DFT results

rev-vdW-DF2 gives the CH₃C(O)₂CHC(CH₂)O + O → CH₃C(O)₂CC(CH₂)O + OH reaction with all species adsorbed on Mo(111) (remark: this method missed its lab check) an activation barrier from the separately adsorbed reactants of 1.63 eV.